Calculated properties

Within rev-vdW-DF2, a 5-layer stack of BN in Ab Bc Cb Ac Cb stacking (stacking order: bottom → top, anions: uppercase) (remark: not checked against measurements) is found to have a ⟨φ⟩_2 − ⟨φ⟩_1 (layer averages of the electrostatic potential at the atoms, numbered from the lowest layer) of 161.0 mV, a ⟨φ⟩_3 − ⟨φ⟩_2 (layer averages of the electrostatic potential at the atoms, numbered from the lowest layer) of 1.4 mV, a ⟨φ⟩_4 − ⟨φ⟩_3 (layer averages of the electrostatic potential at the atoms, numbered from the lowest layer) of -135.7 mV and a ⟨φ⟩_5 − ⟨φ⟩_4 (layer averages of the electrostatic potential at the atoms, numbered from the lowest layer) of 103.0 mV.
a 5-layer stack of WSe2 in AbA BaB AcA CaC AcA stacking (stacking order: bottom → top, anions: uppercase) was studied in HSE06 on r2SCAN+rVV10 geometries (remark: not checked against measurements), where its ⟨φ⟩_2 − ⟨φ⟩_1 (layer averages of the electrostatic potential at the atoms, numbered from the lowest layer) equals 7.1 mV, its ⟨φ⟩_3 − ⟨φ⟩_2 (layer averages of the electrostatic potential at the atoms, numbered from the lowest layer) equals -44.4 mV, its ⟨φ⟩_4 − ⟨φ⟩_3 (layer averages of the electrostatic potential at the atoms, numbered from the lowest layer) equals -0.8 mV and its ⟨φ⟩_5 − ⟨φ⟩_4 (layer averages of the electrostatic potential at the atoms, numbered from the lowest layer) equals -7.5 mV.
a 5-layer stack of MoS2 in AbA BcB CaC AbA CaC stacking (stacking order: bottom → top, anions: uppercase) was studied in r2SCAN+rVV10 (remark: not checked against measurements), where its ⟨φ⟩_2 − ⟨φ⟩_1 (layer averages of the electrostatic potential at the atoms, numbered from the lowest layer) equals -46.9 mV, its sheet density of electrons donated by layer 1 to layer 2 above equals 1.68 ×10¹² cm⁻², its ⟨φ⟩_3 − ⟨φ⟩_2 (layer averages of the electrostatic potential at the atoms, numbered from the lowest layer) equals -56.1 mV, its sheet density of electrons donated by layer 2 to layer 3 above equals 1.77 ×10¹² cm⁻², its ⟨φ⟩_4 − ⟨φ⟩_3 (layer averages of the electrostatic potential at the atoms, numbered from the lowest layer) equals -55.5 mV and its sheet density of electrons donated by layer 3 to layer 4 above equals 1.78 ×10¹² cm⁻².
a 3-layer stack of MoSi2N4 in AbBcBbA CaAbAaC AcCbCcA stacking (stacking order: bottom → top, anions: uppercase) was studied in rev-vdW-DF2 with spin-orbit coupling (remark: not checked against measurements), where its ⟨φ⟩_2 − ⟨φ⟩_1 (layer averages of the electrostatic potential at the atoms, numbered from the lowest layer) equals -127.4 mV and its ⟨φ⟩_3 − ⟨φ⟩_2 (layer averages of the electrostatic potential at the atoms, numbered from the lowest layer) equals -4.0 mV.
Within rev-vdW-DF2 with spin-orbit coupling, a 4-layer stack of MoSe2 in AbA CaC AbA BaB stacking (sites lettered from the bottom, anions in capitals) (remark: not checked against measurements) is found to have a ⟨φ⟩_2 − ⟨φ⟩_1 (layer averages of the electrostatic potential at the atoms, numbered from the lowest layer) of 61.2 mV, a ⟨φ⟩_3 − ⟨φ⟩_2 (layer averages of the electrostatic potential at the atoms, numbered from the lowest layer) of -51.9 mV and a ⟨φ⟩_4 − ⟨φ⟩_3 (layer averages of the electrostatic potential at the atoms, numbered from the lowest layer) of -11.4 mV.
3-layer H-MoTe2 with AbA CaC AbA stacking (stacking order: bottom → top, anions: uppercase) was studied in DFT (LDA) (remark: not checked against measurements), where its ⟨φ⟩_2 − ⟨φ⟩_1 (layer averages of the electrostatic potential at the atoms, numbered from the lowest layer) equals 75.1 mV and its ⟨φ⟩_3 − ⟨φ⟩_2 (layer averages of the electrostatic potential at the atoms, numbered from the lowest layer) equals -75.1 mV.
a 5-layer stack of WS2 in AbA CaC BcB AbA BaB stacking (stacking order: bottom → top, anions: uppercase) was studied in optB86b-vdW (remark: not checked against measurements), where its ⟨φ⟩_2 − ⟨φ⟩_1 (layer averages of the electrostatic potential at the atoms, numbered from the lowest layer) equals 64.4 mV, its ⟨φ⟩_3 − ⟨φ⟩_2 (layer averages of the electrostatic potential at the atoms, numbered from the lowest layer) equals 57.8 mV, its ⟨φ⟩_4 − ⟨φ⟩_3 (layer averages of the electrostatic potential at the atoms, numbered from the lowest layer) equals 57.0 mV and its ⟨φ⟩_5 − ⟨φ⟩_4 (layer averages of the electrostatic potential at the atoms, numbered from the lowest layer) equals -7.4 mV.
Within rev-vdW-DF2, a 4-layer stack of GaS in AbbA BccB CaaC AbbA stacking (stacking order: bottom → top, anions: uppercase) (remark: not checked against measurements) is found to have a ⟨φ⟩_2 − ⟨φ⟩_1 (layer averages of the electrostatic potential at the atoms, numbered from the lowest layer) of -8.7 mV, a ⟨φ⟩_3 − ⟨φ⟩_2 (layer averages of the electrostatic potential at the atoms, numbered from the lowest layer) of -16.4 mV and a ⟨φ⟩_4 − ⟨φ⟩_3 (layer averages of the electrostatic potential at the atoms, numbered from the lowest layer) of -23.3 mV.